[SevenNet-l3i5 (machine-learned potential)] Sr3MgNb2O9 [P-3m1]: bulk modulus = 133 GPa
[optB86b-vdW] HfSn3Se6S2, sheet: IP = 6.19 eV
[PET-MAD-S 1.6 (machine-learned potential)] Chevrel-phase LiMo6Se8 [R-3], -3% biaxial strain in the (0001) plane: atomic volume = 20.1 Å^3/atom
[PBE] SrGa2Zn2 [No. 44]: formation energy per atom = -0.35 eV atom⁻¹